Compound	Space group	System	Functional	Remark	D(E) averaged from about 0.4 eV below to about 0.4 eV above EF [states/eV per atom]
Au2TlGa3	Fmm2, orthorhombic	-	PBE+D3(BJ)	-	0.374
Hf2Zr2MoC5	R-3m, rhombohedral	-	GGA-PBEsol	-	0.245
Ni2CuAg3	Amm2, orthorhombic	-	GGA-PBE	doubtful	0.759
W3Al5	Pmmm, orthorhombic	Cd incorporated on the Al sublattice (site 3 of 4), 10% Cd	revTPSS	-	0.591